Calculated properties

Formula	Symmetry	experiment	Method	Formation energy per atom [eV/atom]
orthorhombic GeSSe	Pmmn	-	r2SCAN+rVV10	-0.31
hexagonal CaIn2P2	P63/mmc	-	DFT (r2SCAN)	-0.78
monoclinic Ac2MgO6Th	P21/c	-	DFT (r2SCAN)	-3.52
Al5Si5C4N6	P3m1	-	DFT (r2SCAN)	-0.95
monoclinic B5F3GeO7	Cc	-	DFT (PBEsol)	-2.42
β-AuSe	-	formation enthalpy = -7.9 kJ/mol (monoclinic, 298 K)	r2SCAN+rVV10	-0.09
monoclinic Mo2NaS4	C2/m	-	DFT (r2SCAN)	-1.02
KNaPb2O3	P2221	-	DFT (r2SCAN)	-1.39
orthorhombic Au4BaCa2	Immm	-	DFT (PBE)	-0.79
tetragonal AlI5Pb	I-4	-	r2SCAN+rVV10	-0.70
monoclinic B2La4N7Y2	C2/m	-	r2SCAN+rVV10	-1.61
tetragonal GaGe2MnNi	P4/nmm	-	DFT (r2SCAN)	-0.11
monoclinic BBeKO3	Cc	-	r2SCAN+rVV10	-2.58
hexagonal BaI2	P-62m	BaI2 (Pnma): formation enthalpy = -602 kJ/mol, or -2.08 eV/atom (298 K)	r2SCAN+rVV10	-2.10
NaLiAu	Pnma	-	DFT (PBE)	-0.35
orthorhombic AlGePt	Pnma	-	DFT (PBEsol)	-0.65